DFT results

| Formula | Symmetry | Theory | Result |
|---|---|---|---|
| Mg2RhPt | P4/mmm | DFT-r2SCAN | bare intraband plasma frequency ħω_p 5.90 eV; smallest eigenvalue of the unscreened plasma frequency tensor 5.40 eV; lowest plasmon energy 15.71 eV; −ε_1/ε_2 at 633 nm 0.71; α_s (opaque sample) 31 %; T_vis of a 10 nm film 29 % |
| Ir2TaAl | P4/mmm, no. 123 | DFT-r2SCAN | bare intraband plasma frequency ħω_p 6.79 eV; smallest eigenvalue of the unscreened plasma frequency tensor 6.74 eV; α_s (opaque sample) 44 %; T_vis of a 10 nm film 24 %; hyperbolic spectral bandwidth Δ(ħω) 0.00 eV; interband ε_2 averaged over 800–2500 nm 5.2 |
| MgIr2Zn3Si2 | P3m1, no. 156 | DFT-r2SCAN | bare intraband plasma frequency ħω_p 5.50 eV; smallest eigenvalue of the unscreened plasma frequency tensor 1.59 eV; lowest plasmon energy 17.91 eV; α_s (opaque sample) 50 %; T_vis of a 10 nm film 37 %; hyperbolic spectral bandwidth Δ(ħω) 0.43 eV |
| Ta3Mo2Ir | P4/mmm, no. 123 | DFT-r2SCAN | bare intraband plasma frequency ħω_p 4.42 eV; smallest eigenvalue of the unscreened plasma frequency tensor 3.94 eV; lowest plasmon energy 15.83 eV; −ε_1/ε_2 at 633 nm 0.12; α_s (opaque sample) 36 %; T_vis of a 10 nm film 13 % |
| vanadium aluminum carbide | R-3m, no. 166 | DFT-r2SCAN | bare intraband plasma frequency ħω_p 2.82 eV; smallest eigenvalue of the unscreened plasma frequency tensor 2.15 eV; lowest plasmon energy 18.15 eV; α_s (opaque sample) 45 %; T_vis of a 10 nm film 23 %; hyperbolic spectral bandwidth Δ(ħω) 0.00 eV |
| YNi2GaSi | P4/nmm, no. 129 | DFT-r2SCAN | bare intraband plasma frequency ħω_p 4.86 eV; smallest eigenvalue of the unscreened plasma frequency tensor 3.86 eV; lowest plasmon energy 16.50 eV; −ε_1/ε_2 at 633 nm 0.27; α_s (opaque sample) 38 %; T_vis of a 10 nm film 35 % |
| CaY2Zn2 | Cmcm, no. 63 | DFT-r2SCAN | bare intraband plasma frequency ħω_p 2.95 eV; smallest eigenvalue of the unscreened plasma frequency tensor 1.88 eV; lowest plasmon energy 12.10 eV; −ε_1/ε_2 at 633 nm 0.12; α_s (opaque sample) 43 %; T_vis of a 10 nm film 31 % |
| Ag4Al5 | Cm | DFT-r2SCAN | bare intraband plasma frequency ħω_p 6.69 eV; smallest eigenvalue of the unscreened plasma frequency tensor 5.89 eV; lowest plasmon energy 13.33 eV; −ε_1/ε_2 at 633 nm 0.84; α_s (opaque sample) 22 %; T_vis of a 10 nm film 14 % |
| FeP3 | Im-3, no. 204 | DFT-r2SCAN | bare intraband plasma frequency ħω_p 1.74 eV; lowest plasmon energy 21.67 eV; α_s (opaque sample) 59 %; T_vis of a 10 nm film 35 %; interband ε_2 averaged over 800–2500 nm 14 |
| Ga2AlSn | R-3m, no. 166 | DFT-r2SCAN | bare intraband plasma frequency ħω_p 9.61 eV; smallest eigenvalue of the unscreened plasma frequency tensor 8.36 eV; lowest plasmon energy 14.03 eV; −ε_1/ε_2 at 633 nm 1.6; α_s (opaque sample) 14 %; T_vis of a 10 nm film 11 % |
| Tl3Ca2CeSe6 | C2/m, no. 12 | r2SCAN+rVV10 | bare intraband plasma frequency ħω_p 1.71 eV; smallest eigenvalue of the unscreened plasma frequency tensor 1.56 eV; lowest plasmon energy 9.01 eV; α_s (opaque sample) 74 %; T_vis of a 10 nm film 62 %; hyperbolic spectral bandwidth Δ(ħω) 0.00 eV |
| ScPtCuAu | I-4m2 | DFT-r2SCAN | bare intraband plasma frequency ħω_p 4.84 eV; smallest eigenvalue of the unscreened plasma frequency tensor 4.29 eV; lowest plasmon energy 11.20 eV; onset of interband transitions 0.55 eV; α_s (opaque sample) 44 %; T_vis of a 10 nm film 17 % |